[PBE+U] Fe2GaO4 (Imma): magnetization M = 0.14 μB/atom [measured: Fe2GaO4 (spinel, Fd-3m): saturation moment per atom 0.667 μB (slowly cooled)]
[DFT-PBEsol] ordered BaZr0.5Ti0.5O3 (P4/mmm), [110] axis strained uniaxially by +0.75%: mean transverse strain ε_trans = -0.179 %
[optB88-vdW] ordered Mg0.5Zn0.5S0.75Se0.25 (Amm2), +1% equibiaxial strain in (100): average electron effective mass = 0.19 m₀
[GFN1-xTB (tight binding)] Si5GeN8 (Pm), -2.4% biaxial strain in the (100) plane: cell volume per atom = 11.2 A^3/atom